Within hybrid DFT (HSE06), Zn2RbBr5 in #5 is found to have a calculated band gap of 4.71 eV.
Mn2TiSe6 in #164 (P = 4 GPa) was studied in HSE12, where its calculated band gap equals 0.00 eV.
Within hybrid DFT (HSE06), 9R-BaGeO3 is found to have a calculated band gap of 3.76 eV.
Within DFT (PBEsol), Al4PtGd2Si2 in #139 is found to have a calculated band gap of 0.00 eV.
monoclinic Ga2S3 in Cc was studied in GLLB-SC, where its calculated band gap equals 3.41 eV. In experiments on Ga2S3 (Cc), the band gap is 3.2 eV.
Within DFT (LDA), AlInIr2Ti2Mg2 in #115 is found to have a calculated band gap of 0.76 eV.
Within HSE03, Cu2Ag7 in P-31m (at 3 GPa) is found to have a calculated band gap of 0.00 eV.
Fe2P2O7 in #12 (uniaxially strained by +0.5% along [010]) was studied in hybrid DFT (HSE06) (remark: doubtful: this method may have relaxed the cell to another structure than the given one), where its calculated band gap equals 1.30 eV.
Within hybrid DFT (HSE06), In2SSe2 in #109 (P = 2 GPa) is found to have a calculated band gap of 2.41 eV.
Within DFT (PBEsol), HfAg2BaTeS2Se in #1 is found to have a calculated band gap of 1.57 eV.
CsSbTe2 in R3m (+3.6% shear strain between [0001] and [11-20]) was studied in DD-RSH-CAM, where its calculated band gap equals 1.05 eV.
GaNi4Mn4Nb4Si3 in #215 was studied in DFT (PBEsol), where its calculated band gap equals 0.00 eV.